With DFT-r2SCAN, we obtain for spinel zinc indate (Fd-3m) (at 600 kelvin) a lattice thermal conductivity of 8.1 W/(m K), an isotopically pure lattice thermal conductivity of 8.1 W/(m K), a lattice thermal conductivity in 100 nm grains of 4.8 W/(m K), a lattice thermal diffusivity of 2.6 mm²/s, an isochoric heat capacity of 3.07 MJ/(m³ K) and a heat capacity weighted anharmonic linewidth percent of frequency of 3.5.